DFT results

## RbSeO4 (space group P-1, no. 2)
MACE-MPA-0 (machine-learned potential) results
remark: without LO-TO splitting
highest phonon wavenumber at q = 0 (without LO–TO splitting): 844 cm⁻¹

## Al2ScN3 (space group I-4m2, no. 119), at 5 GPa
r2SCAN results
remark: without LO-TO splitting
highest phonon wavenumber at q = 0 (without LO–TO splitting): 786 cm⁻¹